First-principles data

We ran r2SCAN on cubic HgF2 and found that its energy above hull is 0.0 meV/atom, its cohesive energy is 2.35 eV/atom, its density is 9.28 g/cm³ and its formation energy with spin-orbit coupling is -1.591 eV/atom. Measurements on it find a cohesive energy of 2.25 eV per atom (heats of formation) and a formation enthalpy of -421 kJ/mol (cubic). When BaRhAgGe (barium rhodium silver germanide) [No. 129] is calculated with r2SCAN, the formation energy is -0.56 eV per atom.